Simulation summary

Within r2SCAN, CdHg4SSe4 (I-4m2) (remark: without LO-TO splitting) is found to have a top zone-centre optical mode of 231 1/cm.

Within HSE06, LiCu3 (Pm-3m) (+3.6% shear strain between [110] and [001]) (remark: without LO-TO splitting) is found to have a top zone-centre optical mode of 407 1/cm.